First-principles data

Mo (110)/O-terminated delafossite-structured PdCoO2 (0001)
functional: r2SCAN+rVV10
remark: this method failed its lab check
work of separation W_sep: 4.33 J m⁻²
metal–substrate work of adhesion Wa (not exceeding 2σ_metal): 4.33 J m⁻²
equilibrium contact angle: 74 degrees

Mg (0001)/valentinite-structured Sb2O3 (100)
functional: r2SCAN+rVV10
remark: this method failed its lab check
work of separation W_sep: 0.31 J m⁻²
metal–substrate work of adhesion Wa (not exceeding 2σ_metal): 0.31 J m⁻²
equilibrium contact angle: 123 degrees

cubic LaAlO3 (110) on cubic GaN (110)
functional: r2SCAN+rVV10
work of separation W_sep: 2.32 J m⁻²
smallest cross-interface atomic separation: 1.86 Å
interface dipole: -0.94 eV

F-43m InSb(111)A on Pnma BaSi2O5(100)
functional: r2SCAN+rVV10
work of separation W_sep: 0.50 J m⁻²
smallest cross-interface atomic separation: 2.31 Å
interface dipole: 2.04 eV

cubic ScAl3 (100) on rock-salt TbTe (100)
functional: r2SCAN+rVV10
work of separation W_sep: 1.23 J m⁻²
smallest cross-interface atomic separation: 2.92 Å
contact potential: 1.10 eV

CsCl-type PrHg (110) on monoclinic Y2SiO5 (20-1)
functional: r2SCAN+rVV10
remark: this method failed a lab check: work of separation
work of separation W_sep: 1.57 J m⁻²

marcasite-type NiSb2 (010) on tetragonal Nb5Te4 (100)
functional: r2SCAN+rVV10
work of separation W_sep: 0.96 J m⁻²
smallest cross-interface atomic separation: 2.50 Å
contact potential: 0.82 eV

cubic TmMg (110) on trigonal BaMg2Bi2 (0001)
functional: r2SCAN+rVV10
remark: this method failed a lab check: work of separation
work of separation W_sep: 1.21 J m⁻²